## the reaction Ir(CH2CHCCH2)(Cp)* → Ir(Cp)* + CH2CHCCH2* on Ir(111)
harmonic transition-state theory on RPBE//rev-vdW-DF2 results
lg(k_fwd/s⁻¹) at 200 °C: 11.7
lg(k_fwd/s⁻¹) at 300 °C: 11.9
lg(k_fwd/s⁻¹) at 400 °C: 12.0
log₁₀(k_−1/s⁻¹), reverse step, per site with θ = 1 for each reacting adsorbate, T = 300 °C: 6.7

## c-[CCHCHCHCH]* + O* → c-[CCCHCHCH]* + OH* on Rh(211)
harmonic transition-state theory on optB88-vdW//rev-vdW-DF2 results
remark: the same calculation in rev-vdW-DF2 missed its lab check on barriers
log10 of the forward rate constant in s⁻¹ at 200 °C, per site at unit coverages: -2.6
log10 of the forward rate constant in s⁻¹ at 300 °C, per site at unit coverages: 0.1
log10 of the forward rate constant in s⁻¹ at 400 °C, per site at unit coverages: 2.0
log₁₀(k_−1/s⁻¹), reverse step, per site with θ = 1 for each reacting adsorbate, T = 300 °C: 1.2

## reaction TiI4* + AlH2* → AlH2I* + TiI3* on the Al-terminated Al3Ti(110) surface
harmonic transition-state theory on r²SCAN+rVV10//rev-vdW-DF2 results
remark: the same calculation in rev-vdW-DF2 missed its lab check on barriers; may include the slab's own magnetism
log10 of the forward rate constant in s⁻¹ at 200 °C, per site at unit coverages: 10.4
log10 of the forward rate constant in s⁻¹ at 300 °C, per site at unit coverages: 10.8
log10 of the forward rate constant in s⁻¹ at 400 °C, per site at unit coverages: 11.1
log₁₀(k_−1/s⁻¹), reverse step, per site with θ = 1 for each reacting adsorbate, T = 300 °C: 8.5

## surface reaction CCHC(C)O_ads → CHC_ads + CCO_ads over Ru(10-11)
harmonic transition-state theory on r²SCAN+rVV10//rev-vdW-DF2 results
remark: the same calculation in rev-vdW-DF2 missed its lab check on barriers
lg(k_fwd/s⁻¹) at 200 °C: 5.6
lg(k_fwd/s⁻¹) at 300 °C: 7.0
lg(k_fwd/s⁻¹) at 400 °C: 8.0
log₁₀(k_−1/s⁻¹), reverse step, per site with θ = 1 for each reacting adsorbate, T = 300 °C: 1.8